At the rev-vdW-DF2//r2SCAN+rVV10 level, the reaction [CH3S]* + Ru(tmm)(CO)3 → [CH3S]Ru(tmm)(CO)2* + CO (Ru(tmm)(CO)3 = tricarbonyl(trimethylenemethane)ruthenium) at a full inhibitor layer of methanethiol (bound by MeSH → CH3S* + ½ H2; 6.3 per nm²), less one molecule per cell, on bare ruthenium(0001) (1.57 nm² cell) (remark: not checked against measurements; a spectator ligand has slipped on or left its metal; the separated products may be too high) shows a reaction energy (from the separated reactants to the separated products) of 0.91 eV. At the RPBE//rev-vdW-DF2 level, MoO(CH3)Cl3* + H* -> MoOCl3* + CH4* on Mo (321) (remark: this method puts whole depositions too far uphill) shows a reaction energy (each species adsorbed separately) of -0.36 eV. At the r2SCAN+rVV10 level, the reaction Si2H6 → SiH2(SiH3)* + H* on amorphous Al2O3 with 7.2 OH/nm² (1.11 nm² cell) (remark: not checked against measurements; a product has no bond to the surface, and might desorb; one patch of a glass that a learned potential made; the slab has a lower form) shows a reaction energy (from the separated reactants to the adsorbed products) of -0.24 eV. At the r2SCAN+rVV10 level, the reaction C6H4N3* + H* → benzotriazole at a full inhibitor layer of benzotriazole (bound by benzotriazole + OH* → C6H4N3* + H2O; 2.1 per nm²) on amorphous SiO2 with 4.1 OH/nm² (1.45 nm² cell) (remark: this method missed its lab check on layers' densities and losses; one patch of a glass that a learned potential made; the slab has a lower form) shows a reaction energy (to the adsorbed products) of 1.84 eV, a reaction energy (to the separated products) of 2.76 eV and a desorption energy of the gaseous product of 0.92 eV.